First-principles data

When Yb2HfH8 [Imm2] is calculated with r²SCAN, the valence-band separation E$_{v1}$ − E$_{v2}$ is 0.01 eV.